RPBE gives Cl substituting for Al at the metastable form of the Σ5 (310)[001] symmetric tilt grain boundary in θ-CuAl2 (one solute atom per 0.91 nm²) (remark: not checked against measurements; a lower structure may exist) a ΔW_sep per solute atom (Rice-Wang), as-cleaved solute site, negative for embrittlement of -1.41 eV.

RPBE gives S substituting for Si at the (211) twin boundary in C11b WSi2 (one solute atom per 0.85 nm²) (remark: not checked against measurements) a ΔW_sep per solute atom (Rice-Wang), as-cleaved solute site, negative for embrittlement of -1.74 eV.

r²SCAN predicts that Tl at the fcc Au Σ5 (310)[001] symmetric tilt GB (solute coverage of one atom per 0.54 nm²) (remark: only its sign was checked against measurements) has a change in ideal work of separation per segregant atom, Rice-Wang thermodynamic model, segregant at its most favourable site on either fracture surface (negative if embrittling) of -0.67 eV and a ΔW_sep (solute at its lowest-energy fracture-surface site) of -0.20 J m-2.

r²SCAN gives B at the Σ3 (112)[1-10] symmetric tilt grain boundary in bcc W (one solute atom per 0.74 nm²) (remark: only its sign was checked against measurements) a ΔW_sep per solute atom (Rice-Wang), as-cleaved solute site, negative for embrittlement of -0.73 eV and a change in work of separation per unit area (solute left in its as-cleaved position) of -0.16 J m-2.

RPBE predicts that H impurity at the bcc Mo Σ7 (321)[-111] symmetric tilt GB (solute coverage of one atom per 0.93 nm²) (remark: only its sign in r2SCAN was checked against measurements) has a change in ideal work of separation per segregant atom, Rice-Wang thermodynamic model, segregant at its most favourable site on either fracture surface (negative if embrittling) of -0.66 eV.

RPBE predicts that Mo substituting for Si at the Σ11 (113)[1-10] symmetric tilt grain boundary in fluorite CoSi2 (one solute atom per 0.94 nm²) (remark: not checked against measurements; the fracture surfaces are metastable) has a ΔW_sep per solute atom (Rice-Wang), as-cleaved solute site, negative for embrittlement of 0.58 eV.

RPBE gives Si at the Rh(111)/TaN(0001) coincidence interface with N-terminated WC-type TaN (Γ = 1/1.00 atoms/nm², 16:13 interface supercell, twisted by 13.9°, TaN lattice strained 1.5% and 1.5%) (remark: the same calculation in r2SCAN missed its lab check; an idealized interface, with no sites tried inside the TaN; the fracture surfaces are metastable) a solute-induced change in the work of separation per solute atom in the Rice-Wang model, solute on the TaN side after fracture (negative = embrittling) of 0.41 eV.

PBEsol predicts that F at the Cu(111)/TaN(0001) coincidence interface with Ta-terminated WC-type TaN (Γ = 1/0.66 atoms/nm², 4:3 interface supercell, twisted by 30°, TaN lattice strained -0.6% and -0.6%) (remark: the same calculation in r2SCAN missed its lab check; an idealized interface, with no sites tried inside the TaN; the two sides sheared, so it depends on the coverage; the conductor would break within itself first) has a Rice-Wang change in cleavage work per impurity atom (negative when embrittling), impurity left on the Cu side of the cleaved interface of -1.70 eV.

RPBE predicts that Ni-substituting Cl at the [001] symmetric tilt Σ5 (310) grain boundary in CsCl-type NiAl (solute coverage of one atom per 0.78 nm²) (remark: not checked against measurements) has a change in ideal work of separation per segregant atom, Rice-Wang thermodynamic model, segregant at its most favourable site on either fracture surface (negative if embrittling) of -3.85 eV.

RPBE gives fluorine segregated at the Mo(110)∥Ru(0001) coincidence interface (A = 1.05 nm² per solute, coincidence lattice of 15:16 surface meshes, azimuthal rotation 24.7°, Ru strained by 3% and 0.9%) (remark: the same calculation in r2SCAN missed its lab check; an idealized interface, with no sites tried inside the Ru) a Rice-Wang change in cleavage work per impurity atom (negative when embrittling), impurity left on the Mo side of the cleaved interface of -3.76 eV.

RPBE gives C at the fcc Rh Σ5 (310)[001] symmetric tilt GB (solute coverage of one atom per 0.91 nm²) (remark: only its sign in r2SCAN was checked against measurements) a change in ideal work of separation per segregant atom, Rice-Wang thermodynamic model, segregant at its most favourable site on either fracture surface (negative if embrittling) of -0.52 eV.

PBEsol predicts that interstitial hydrogen at the (113) twin boundary in C54 TiSi2 (boundary solute density of one atom per 0.72 nm², a, b and c assigned from shortest to longest axis) (remark: not checked against measurements; the fracture surfaces are metastable) has a change in ideal work of separation per segregant atom, Rice-Wang thermodynamic model, segregant at its most favourable site on either fracture surface (negative if embrittling) of -0.68 eV.

r²SCAN predicts that fluorine solute at the Σ11[1-10](113) symmetrical tilt grain boundary in face-centered cubic copper (solute coverage of one atom per 0.85 nm²) (remark: only its sign was checked against measurements) has a ΔW_sep per solute atom (Rice-Wang), as-cleaved solute site, negative for embrittlement of -1.61 eV and a change in work of separation per unit area (solute left in its as-cleaved position) of -0.30 J m-2.

RPBE predicts that Co at the Ru(0001)/TiN(111) coincidence interface with N-terminated TiN (Γ = 1/1.01 atoms/nm², 16:13 interface supercell, twisted by 13.9°, TiN lattice strained 0.3% and 0.3%) (remark: the same calculation in r2SCAN missed its lab check; an idealized interface, with no sites tried inside the TiN) has a Rice-Wang change in cleavage work per impurity atom (negative when embrittling), impurity left on the Ru side of the cleaved interface of 0.10 eV.

PBEsol gives Ru-substituting W at the [001] symmetric tilt Σ5 (310) grain boundary in CsCl-type RuAl (solute coverage of one atom per 0.84 nm²) (remark: not checked against measurements) a change in ideal work of separation per segregant atom, Rice-Wang thermodynamic model, segregant at its most favourable site on either fracture surface (negative if embrittling) of -0.15 eV.

PBEsol predicts that Ti at the Rh/TiN coincidence phase boundary with (111) planes facing each other and N-terminated TiN (Γ = 1/1.00 atoms/nm², 16:13 interface supercell, twisted by 13.9°, TiN lattice strained -0.4% and -0.4%) (remark: the same calculation in r2SCAN missed its lab check; an idealized interface, with no sites tried inside the TiN) has a Rice-Wang change in cleavage work per impurity atom (negative when embrittling), impurity left on the Rh side of the cleaved interface of 1.16 eV.

PBEsol gives fluorine at the coherent interface between Ir(111) and Ru(0001) (A = 0.77 nm² per solute, coincidence lattice of 1:1 surface meshes, azimuthal rotation 0°, Ru strained by 0.5% and 0.5%) (remark: the same calculation in r2SCAN missed its lab check; an idealized interface, with no sites tried inside the Ru; the conductor would break within itself first) a Rice-Wang change in cleavage work per impurity atom (negative when embrittling), impurity left on the Ir side of the cleaved interface of -4.18 eV.

r²SCAN predicts that Sn at the Cu(111)/Al-terminated wurtzite AlN(0001) coincidence interface (Γ = 1/0.72 atoms/nm², 13:9 interface supercell, twisted by 13.9°, AlN lattice strained -2.2% and -2.2%) (remark: this method missed its lab check; an idealized interface, with no sites tried inside the AlN; the conductor would break within itself first) has a Rice-Wang change in cleavage work per impurity atom (negative when embrittling), impurity left on the Cu side of the cleaved interface of -1.11 eV and a change in work of separation per unit area (solute on the Cu fracture surface) of -0.25 J m-2.

PBEsol predicts that Al3Sc (L12, Cu3Au structure type), Σ5 (310)[001] symmetric tilt GB, S on Al site (solute coverage of one atom per 1.06 nm²) (remark: not checked against measurements) has a change in ideal work of separation per segregant atom, Rice-Wang thermodynamic model, segregant at its most favourable site on either fracture surface (negative if embrittling) of -0.90 eV.

PBEsol predicts that hcp Ru (11-23)[1-100] symmetric tilt grain boundary containing H (solute coverage of one atom per 0.83 nm²) (remark: only its sign in r2SCAN was checked against measurements) has a ΔW_sep per solute atom (Rice-Wang), as-cleaved solute site, negative for embrittlement of -0.64 eV.

PBEsol predicts that Mo at the Cu(111)/β-Si3N4(0001) coincidence interface (Γ = 1/0.50 atoms/nm², 9:1 interface supercell, twisted by 0°, Si3N4 lattice strained -0.3% and -0.3%) (remark: the same calculation in r2SCAN missed its lab check; an idealized interface, with no sites tried inside the Si3N4; the conductor would break within itself first; the fracture surfaces are metastable) has a Rice-Wang change in cleavage work per impurity atom (negative when embrittling), impurity left on the Cu side of the cleaved interface of 0.52 eV.

RPBE predicts that Mn substituting for Cu at the coincidence interface of Al-terminated θ-CuAl2(001) with O-terminated α-quartz SiO2(0001) (Γ = 1/1.08 atoms/nm², 3:5 interface supercell, twisted by 15°, SiO2 lattice strained 3.5% and -0.4%) (remark: the same calculation in r2SCAN missed its lab check; an idealized interface, with no sites tried inside the SiO2; the partner has distorted; the conductor would break within itself first; the fracture surfaces are metastable; the bare oxygen-rich face may have a lower form) has a solute-induced change in the work of separation per solute atom in the Rice-Wang model, solute on the CuAl2 side after fracture (negative = embrittling) of 0.19 eV.

r²SCAN predicts that interstitial C at the NiAl(110)/Ta-terminated WC-type TaN(0001) interface (Γ = 1/1.51 atoms/nm², 13:20 interface supercell, twisted by 16.1°, TaN lattice strained 1.5% and -0.6%) (remark: this method missed its lab check; an idealized interface, with no sites tried inside the TaN; a lower, rearranged form isn't counted; the host has moments that may be an artifact; the conductor would break within itself first) has a solute-induced change in the work of separation per solute atom in the Rice-Wang model, solute on the TaN side after fracture (negative = embrittling) of -0.62 eV and a shift in the work of separation per unit interface area due to segregation, for cleavage leaving the solute on TaN of -0.07 J m-2.

RPBE predicts that RhAl (CsCl prototype), Σ3 (111)[1-10] symmetric tilt grain boundary, Cu on Rh site (solute coverage of one atom per 0.61 nm²) (remark: not checked against measurements; the fracture surfaces are metastable) has a change in ideal work of separation per segregant atom, Rice-Wang thermodynamic model, segregant at its most favourable site on either fracture surface (negative if embrittling) of -1.07 eV.

RPBE gives Si at the Σ3 (112)[1-10] symmetric tilt grain boundary in fcc Al (one solute atom per 0.78 nm²) (remark: only its sign in r2SCAN was checked against measurements) a ΔW_sep per solute atom (Rice-Wang), as-cleaved solute site, negative for embrittlement of 0.04 eV.

PBEsol predicts that N at the Ir(111)/TiN(001) coincidence interface (Γ = 1/1.02 atoms/nm², 16:11 interface supercell, twisted by 4.3°, TiN lattice strained 3.6% and 0.3%) (remark: the same calculation in r2SCAN missed its lab check; an idealized interface, with no sites tried inside the TiN) has a solute-induced change in the work of separation per solute atom in the Rice-Wang model, solute on the TiN side after fracture (negative = embrittling) of 0.19 eV.

RPBE gives Al segregated to the coincidence interface between Cu(111) and C-terminated 3C-SiC(-1-1-1) (Γ = 1/0.72 atoms/nm², 13:9 interface supercell, twisted by 13.9°, SiC lattice strained -1.4% and -1.4%) (remark: the same calculation in r2SCAN missed its lab check; an idealized interface, with no sites tried inside the SiC; includes a transfer of charge that parted faces wouldn't have) a solute-induced change in the work of separation per solute atom in the Rice-Wang model, solute on the SiC side after fracture (negative = embrittling) of -1.25 eV.

r²SCAN gives interstitial H at the coincidence interface of Al-terminated θ-CuAl2(001) with TiN(001) (Γ = 1/0.72 atoms/nm², 1:4 interface supercell, twisted by 0°, TiN lattice strained 0.3% and 0.3%) (remark: this method missed its lab check; an idealized interface, with no sites tried inside the TiN) a solute-induced change in the work of separation per solute atom in the Rice-Wang model, solute on the CuAl2 side after fracture (negative = embrittling) of 0.07 eV and a shift in the work of separation per unit interface area due to segregation, for cleavage leaving the solute on CuAl2 of 0.02 J m-2.

r²SCAN gives interstitial H at the coincidence interface of C54 TiSi2(001) with Ta-terminated WC-type TaN(0001) (one solute in every 1.38 nm², 7:19 surface cells coincident, 4.2° twist, TaN lattice strained by -1.2% and -1.8%, axes ordered from a (shortest) to c (longest)) (remark: this method missed its lab check; an idealized interface, with no sites tried inside the TaN; the host has moments that may be an artifact; the conductor would break within itself first) a solute-induced change in the work of separation per solute atom in the Rice-Wang model, solute on the TiSi2 side after fracture (negative = embrittling) of -0.11 eV and a shift in the work of separation per unit interface area due to segregation, for cleavage leaving the solute on TiSi2 of -0.01 J m-2.

PBEsol gives Ag at the coincidence interface of Cu(111) with Ta-terminated trigonal Ta2N(0001) (one solute atom per 0.72 nm², matched at 13:9 surface cells, rotated by 13.9°, Ta2N strained by -1.2% and -1.2%) (remark: the same calculation in r2SCAN missed its lab check; an idealized interface, with no sites tried inside the Ta2N; the conductor would break within itself first) a Rice-Wang change in cleavage work per impurity atom (negative when embrittling), impurity left on the Cu side of the cleaved interface of -0.39 eV.

RPBE predicts that ruthenium at the coincidence-lattice interface of molybdenum (110) with the oxygen-terminated (0001) face of α-quartz SiO2 (Γ = 1/1.19 atoms/nm², 17:6 interface supercell, twisted by 4.7°, SiO2 lattice strained -0.9% and -4.3%) (remark: the same calculation in r2SCAN missed its lab check; an idealized interface, with no sites tried inside the SiO2; the partner has distorted; the conductor would break within itself first; the fracture surfaces are metastable; the bare oxygen-rich face may have a lower form) has a Rice-Wang change in cleavage work per impurity atom (negative when embrittling), impurity left on the Mo side of the cleaved interface of -1.37 eV.

RPBE predicts that Ni at the Mo(001)/TiN(001) coincidence interface (Γ = 1/0.79 atoms/nm², 8:9 interface supercell, twisted by 45°, TiN lattice strained -0.7% and -0.7%) (remark: the same calculation in r2SCAN missed its lab check; an idealized interface, with no sites tried inside the TiN) has a solute-induced change in the work of separation per solute atom in the Rice-Wang model, solute on the TiN side after fracture (negative = embrittling) of 3.64 eV.